First-principles data

- regular Ge–Ge bond near the Ge(001)/GeO2 interface, 1.1 Å into the Ge from interface 1, total charge +1, reaction: Ge-H-Ge → Ge-Ge + H on a nearby anion: HSE06 + transition-state theory with a kT/h prefactor (remark: one path at one site in one model; more than one step, with one saddle converged; not checked against measurements) log10 of the zero-point-corrected forward rate per second (at 125 °C) 0.4, log10 of the zero-point-corrected forward rate per second (at 400 °C) 5.7
- zinc blende GaAs in F-43m, interstitial N diffusion, path: the lowest for long-range travel, charge 0: r²SCAN (remark: this method missed its lab check) migration volume (positive if pressure raises the barrier) 1.5 Å³, slope of the migration barrier with tensile biaxial strain in the (001) plane (minimum over orientations) -50 meV/%, slope of the migration barrier with tensile biaxial strain in the (001) plane (maximum over orientations) 77 meV/%, slope of the migration barrier with tensile strain under uniaxial stress along [110] (minimum over orientations) -32 meV/%, slope of the migration barrier with tensile strain under uniaxial stress along [110] (maximum over orientations) 43 meV/%
- Mo in Im-3m, adsorbed atomic H on the (110) surface, unreconstructed, with the step along [1-11], on the vicinal (5 4 -1) surface with terraces 11.5 Å wide, one H per 8.1 Å of step, with H at the step, bonded to 2 Mo of the step's edge: GGA-PBEsol height above the unrelaxed step edge 1.06 Å, offset from the unrelaxed step edge towards the lower terrace 0.48 Å, shortest H-Mo distance 1.88 Å
- F atom loss from gaseous CF3CH2CF3 to form CF3CH2CF2, parent molecule: 1,1,1,3,3,3-hexafluoropropane: CCSD(T)//ωB97X-D3(BJ) (remark: not checked against measurements) bond dissociation energy at 0 K 5.38 eV